Computed values

slab model of the tetragonal ZrO₂ (100) surface (P42/nmc, free-standing, 8 cation layers), orientation given for a 3.6 × 3.6 × 5.2 Å bulk cell, top and bottom each with 1 × (O exchanged for 2 F) per 37 Å² | r2SCAN+rVV10 (remark: not checked against measurements; it may have no barrier to the lower form; only metastable) | ECN of cation layer 1 from each surface, averaged over the two sides: 5.7 | ECN of cation layer 2 from each surface, averaged over the two sides: 6.9 | ECN of cation layer 3 from each surface, averaged over the two sides: 6.45 | ECN of cation layer 4 from each surface, averaged over the two sides: 6.6
Pca2_1 Hf₀.₅Zr₀.₅O₂ (111) slab in vacuum (5 cation layers), P along c, Hf and Zr ordered on alternate planes, F substituted for 2 O per 45 Å² on each face, 2 F per O removed | r2SCAN+rVV10 (remark: not checked against measurements) | effective coordination number CN_eff for cation plane 1, starting from the surface with positive polarization charge: 6.3 | effective coordination number CN_eff for cation plane 2, starting from the surface with positive polarization charge: 6.6 | effective coordination number CN_eff for cation plane 3, starting from the surface with positive polarization charge: 6.6 | effective coordination number CN_eff for cation plane 4, starting from the surface with positive polarization charge: 6.5 | effective coordination number CN_eff for cation plane 5, starting from the surface with positive polarization charge: 6.0